Simulation summary

Na3ScBr6 [P-31c], (0001) surface, 6.5 Å film
functional: CHGNet 0.3.0 (machine-learned potential)
surface energy γ: 0.10 J m-2

MgZn5SeTe5 [P3m1, #156]
functional: HSE06 hybrid DFT
computed maximum bandgap in the neighbourhood of the Fermi energy: 2.366 eV
computed electronic gap between occupied and empty levels: 2.366 eV